{"formula": "NaPb12MoS14", "sg": "R-3", "xc": "r2SCAN+rVV10", "crystal density [g/cm³]": 7.14, "formation energy ΔE_cp relative to the most competing phases [meV per atom]": 40, "E_coh per atom [eV/atom]": 3.79}
{"formula": "CuCdBeGaTe4", "sg": "I-4", "xc": "r2SCAN meta-GGA", "crystal density [g/cm³]": 5.72, "formation energy ΔE_cp relative to the most competing phases [meV per atom]": 20, "E_coh per atom [eV/atom]": 3.00}
{"formula": "Ba2CO4", "sg": "Pnma", "xc": "r2SCAN meta-GGA", "crystal density [g/cm³]": 5.88, "formation energy ΔE_cp relative to the most competing phases [meV per atom]": 43, "E_coh per atom [eV/atom]": 5.77}
{"formula": "mercury(II) sulfide", "sg": "Pnma", "xc": "rev-vdW-DF2", "crystal density [g/cm³]": 7.69, "formation energy ΔE_cp relative to the most competing phases [meV per atom]": 27, "measured": "HgS (phase not stated): density = 8.19 g/cm³"}
{"formula": "(AsF5)15(COF4)", "sg": "Cm", "xc": "r2SCAN+D4", "crystal density [g/cm³]": 3.25, "formation energy ΔE_cp relative to the most competing phases [meV per atom]": 22}
{"formula": "Hg4Zr11N10", "sg": "R-3m", "xc": "r2SCAN meta-GGA", "crystal density [g/cm³]": 9.15, "formation energy ΔE_cp relative to the most competing phases [meV per atom]": 25, "E_coh per atom [eV/atom]": 6.06, "DOS at the Fermi level [per eV per atom]": 0.34}
{"formula": "Y7AlW8O32", "sg": "Fmmm", "xc": "r2SCAN+U", "crystal density [g/cm³]": 7.20, "formation energy ΔE_cp relative to the most competing phases [meV per atom]": 85}
{"formula": "thallium indium selenide", "sg": "P6_3/mmc", "xc": "r2SCAN+rVV10", "crystal density [g/cm³]": 7.44, "formation energy ΔE_cp relative to the most competing phases [meV per atom]": 17, "E_coh per atom [eV/atom]": 3.25, "measured": "TlInSe2 (tetragonal, I4/mcm): density = 7.18 g/cm³ (single crystal, 293 K)"}
{"formula": "ZrPt6Sn", "sg": "Fm-3m", "xc": "r2SCAN meta-GGA", "crystal density [g/cm³]": 17.58, "formation energy ΔE_cp relative to the most competing phases [meV per atom]": 47, "E_coh per atom [eV/atom]": 6.10, "DOS at the Fermi level [per eV per atom]": 0.20}
{"formula": "K3Zn4InF12", "sg": "Im-3m", "xc": "r2SCAN+rVV10", "crystal density [g/cm³]": 4.53, "formation energy ΔE_cp relative to the most competing phases [meV per atom]": 16, "E_coh per atom [eV/atom]": 3.86}
{"formula": "KNa11Rh6F36", "sg": "P1", "xc": "r2SCAN meta-GGA", "crystal density [g/cm³]": 3.40, "formation energy ΔE_cp relative to the most competing phases [meV per atom]": 5, "E_coh per atom [eV/atom]": 3.81}
{"formula": "Nb3Sn2B4", "sg": "Cmmm", "xc": "r2SCAN meta-GGA", "crystal density [g/cm³]": 7.46, "E_coh per atom [eV/atom]": 6.14, "DOS at the Fermi level [per eV per atom]": 0.346}
{"formula": "skippenite (Bi2TeSe2)", "xc": "r2SCAN meta-GGA", "crystal density [g/cm³]": 7.25, "formation energy ΔE_cp relative to the most competing phases [meV per atom]": 41, "E_coh per atom [eV/atom]": 2.72, "measured": "density = 7.94 g/cm³ (tetradymite structure, from X-ray cell)"}
{"formula": "ordered LiBa0.5Sr0.5Sb", "sg": "Pmc2_1", "xc": "r2SCAN meta-GGA", "crystal density [g/cm³]": 4.54, "formation energy ΔE_cp relative to the most competing phases [meV per atom]": 12, "E_coh per atom [eV/atom]": 3.14}
{"formula": "LiCaYMg3N4", "sg": "Pc", "xc": "r2SCAN+rVV10", "crystal density [g/cm³]": 3.52, "formation energy ΔE_cp relative to the most competing phases [meV per atom]": 34, "E_coh per atom [eV/atom]": 4.41}
{"formula": "ScHfN2", "sg": "I4_1/amd", "xc": "r2SCAN meta-GGA", "crystal density [g/cm³]": 9.14, "formation energy ΔE_cp relative to the most competing phases [meV per atom]": -7, "E_coh per atom [eV/atom]": 7.11, "DOS at the Fermi level [per eV per atom]": 0.22}
{"formula": "ZrCu", "sg": "P4/nmm", "xc": "r2SCAN meta-GGA", "crystal density [g/cm³]": 7.42, "formation energy ΔE_cp relative to the most competing phases [meV per atom]": 40, "E_coh per atom [eV/atom]": 4.92, "DOS at the Fermi level [per eV per atom]": 0.59, "measured": "ZrCu (amorphous): density = 7.3 g/cm³ (melt-spun metallic glass ribbon)"}
{"formula": "GaAlSe3", "sg": "Cm", "xc": "r2SCAN meta-GGA", "crystal density [g/cm³]": 4.37, "formation energy ΔE_cp relative to the most competing phases [meV per atom]": 8, "E_coh per atom [eV/atom]": 3.65}
{"formula": "GdYSc3GaO6(O2)3", "sg": "P1", "xc": "r2SCAN meta-GGA", "crystal density [g/cm³]": 5.24, "formation energy ΔE_cp relative to the most competing phases [meV per atom]": 149, "E_coh per atom [eV/atom]": 5.99}
{"formula": "NiIn3", "sg": "I4/mmm", "xc": "r2SCAN meta-GGA", "crystal density [g/cm³]": 7.75, "formation energy ΔE_cp relative to the most competing phases [meV per atom]": 18, "E_coh per atom [eV/atom]": 3.10, "DOS at the Fermi level [per eV per atom]": 0.34}
{"formula": "Ti4GaGe", "sg": "P-6", "xc": "r2SCAN meta-GGA", "crystal density [g/cm³]": 5.62, "formation energy ΔE_cp relative to the most competing phases [meV per atom]": 18, "E_coh per atom [eV/atom]": 4.79, "DOS at the Fermi level [per eV per atom]": 0.79}
{"formula": "SrY4O6", "sg": "Cmcm", "xc": "r2SCAN meta-GGA", "crystal density [g/cm³]": 5.62, "formation energy ΔE_cp relative to the most competing phases [meV per atom]": 164, "E_coh per atom [eV/atom]": 6.57, "DOS at the Fermi level [per eV per atom]": 0.19}
{"formula": "Sc2Fe3Co", "sg": "P4_332", "xc": "r2SCAN meta-GGA", "crystal density [g/cm³]": 6.05, "formation energy ΔE_cp relative to the most competing phases [meV per atom]": -18, "E_coh per atom [eV/atom]": 4.71, "DOS at the Fermi level [per eV per atom]": 0.35}
{"formula": "CsLaAu2Bi2", "sg": "P6_3/mmc", "xc": "r2SCAN meta-GGA", "crystal density [g/cm³]": 8.79, "formation energy ΔE_cp relative to the most competing phases [meV per atom]": -7, "E_coh per atom [eV/atom]": 3.41, "DOS at the Fermi level [per eV per atom]": 0.20}